Computed values

Crystal & Space group & System & Functional & Remark & Surface energy [J/m2] \\
\hline
orthorhombic YTe3 (yttrium tritelluride) & Cmcm, no. 63 & (010) facet & r2SCAN+rVV10 & - & 0.19 \\
tetragonal WP (tungsten phosphide) & I4_1md, no. 109 & (118) facet & r2SCAN meta-GGA & - & 2.04 \\
CsCdAlAs2 & Pnma & (010) surface & r2SCAN+rVV10 & - & 0.53 \\
tetragonal Be24Mg6Se25S5 & P-4m2, no. 115 & (100) facet & r2SCAN+rVV10 & - & 0.71 \\
cubic AlBeNi2 & Fm-3m, no. 225 & (111) facet, no spin & r2SCAN meta-GGA & - & 2.34 \\
rhombohedral MgSi10C10 & R3m, no. 160 & (11-23) facet & DFT (PBEsol) & may be polar & 3.06 \\
orthorhombic Pt2Mo & Immm, no. 71 & (051) facet & r2SCAN meta-GGA & - & 2.54 \\
rhombohedral Ni3CoP8 & R-3, no. 148 & (01-12) facet, no spin & r2SCAN meta-GGA & - & 1.48 \\